First-principles data

monoclinic Rb$_{4}$PbTiO$_{6}$ (C2/m) / r²SCAN+U / shear modulus 18 GPa / Young's modulus 49 GPa
monoclinic BiNi$_{2}$Au$_{5}$O$_{12}$ (Cm) / r²SCAN+U / bulk modulus 49 GPa
orthorhombic CsSr$_{2}$I$_{5}$ (Cmcm), temperature: 300 / r2SCAN / lattice thermal conductivity in its best direction at 300 K by the Boltzmann equation in r2SCAN 0.53 W/(m K) / mean lattice thermal conductivity with one isotope of each element at 300 K by the Boltzmann equation in r2SCAN 0.34 W/(m K) / share of the heat-carrying phonons' scattering that is by four-phonon collisions at 300 K by the Boltzmann equation in r2SCAN 21.1 % / free path beyond which half of the heat is carried at 300 K by the Boltzmann equation in r2SCAN 5.1 nm / lattice thermal conductivity along a at 300 K by the Boltzmann equation in r2SCAN 0.53 W/(m K) / lattice thermal conductivity along b at 300 K by the Boltzmann equation in r2SCAN 0.18 W/(m K)
Mg2GeTe4 (Pnma), temperature: 900, bands: hse06, carriers: holes, doping: 19 / r²SCAN's bands fitted to HSE06's (with spin-orbit coupling) / band gap of the bands used, in HSE06 with spin-orbit coupling 0.93 eV
trigonal Li$_{4}$Ag$_{2}$PoTe$_{2}$ (P$\bar{3}$m1), gap: G0W0, wavelength: 248, period: 100, width: 30, height: 150 / Meep, on r²SCAN+D4 with the gap of G₀W₀@r²SCAN / wire-grid extinction ratio at 248 nm 51.0 dB / wire-grid transmittance at 248 nm 40 %
monoclinic HfSnS$_{3}$ (P2$_{1}$/c) / r2SCAN / magnetic moment 0.00 μB/atom
tetragonal VBO$_{4}$ (I$\bar{4}$) / r²SCAN+U / bulk modulus 21 GPa
trigonal Ba$_{5}$Sn$_{6}$O$_{15}$ (P$\bar{3}$m1) / an independent-particle absorption spectrum (r²SCAN+rVV10, shifted to HSE06's gap) / computed height of the onset of absorption above the band gap 0.06 eV / birefringence at 589 nm 0.025 / refractive index at 589 nm 2.16